PtAgCu (space group #107), on the lattice of AuAgCu by HSE → D(E) averaged from about 0.2 eV below to about 0.2 eV above E$_F$ 0.294 states/eV per atom, ⟨v$_F$⟩ 10.68 10⁵ m/s
W (space group #223), -1.5% biaxial strain in the (001) plane by AM05 → computed bandgap 0.00 eV [experimental value: unstrained W (β, Pm-3n): band gap 0 eV (a metal, no gap)]
Rb$_2$AgNbO$_4$ (space group #121), on the lattice of Rb2KNbO4 by HSE (remark: without LO-TO splitting) → top zone-centre optical mode 805 cm⁻¹
L12 TaIr$_3$ by RPA@r²SCAN → E$_{form}$ -0.74 eV atom⁻¹